{"formula": "alpha-quartz GeO₂", "case": "Tiᵢ diffusion, path: the lowest for long-range travel, charge +2", "xc": "DFT-r2SCAN", "remark": "a doubtful electronic state; it may have changed its form; not checked against measurements", "migration barrier at -2% biaxial strain in the (001) plane [eV]": 2.149}
{"formula": "θ-Al₂O₃", "sg": "C2/m", "case": "Sᵢ diffusion, path: the lowest for long-range travel along one line, charge 0", "xc": "DFT-r2SCAN", "remark": "it may have changed its form; not checked against measurements", "migration barrier at -2% biaxial strain in the (001) plane [eV]": 0.052}
{"formula": "monoclinic ZrO2", "sg": "P21/c", "case": "S migration by the interstitial mechanism, path: the lowest for long-range travel within one plane, charge +2", "xc": "DFT-r2SCAN", "remark": "a rival form or path lies close; it may have changed its form; not checked against measurements", "migration barrier at -2% biaxial strain in the (001) plane [eV]": 2.439}